compound & symmetry & theory & result \\
\hline
Fe$_5$Al$_6$ & I4/mmm & Meep, on r²SCAN & wire-grid extinction ratio (ER) at λ = 193 nm 24.1 dB; 193 nm transmittance as a wire-grid polarizer 33 % \\
NaLa$_5$Te$_8$ & I-4 & PBEsol & G-modulus 28 GPa; E-modulus 71 GPa \\